Calculated properties

formula	symmetry	method	remark	energy of mixing from GaAlNAs and GaInNAs in the Pmn21 structure [meV/atom]
Ga2AlInN2As2	Pm	LAK	doubtful: it includes the strain energy of another functional's geometry	11.00